r2SCAN run on CsRb2RhF6 (R-3, no. 148) finished: Hill-averaged shear modulus G_H = 6.10 GPa, Hill Young's modulus E_H = 17.17 GPa, elastic constant C11 = 53.13 GPa, elastic constant C12 = 32.07 GPa, elastic constant C13 = 19.45 GPa, elastic constant C33 = 39.21 GPa
SevenNet-l3i5 (machine-learned potential) run on SrTiIrGa (F-43m, no. 216) finished: Hill-averaged shear modulus G_H = 31.84 GPa, Hill Young's modulus E_H = 87.74 GPa, elastic constant C11 = 145.5 GPa, elastic constant C12 = 106.6 GPa, elastic constant C44 = 44.31 GPa, Poisson's ratio (Hill) = 0.378